Calculated properties

Within r2SCAN+D3(BJ)+SOC, a Nb2CSi(11-20) slab in P63/mmc, hexagonal (slab thickness = 6.4 Å) (remark: doubtful: it includes the strain energy of another functional's geometry) is found to have a surface energy of 2.9 J/m². Within HSE12s, the (001) surface of Cr4SnS8 in F-43m (10.0 Å film) (remark: doubtful: it includes the strain energy of another functional's geometry) is found to have a surface energy of 0.3 J/m².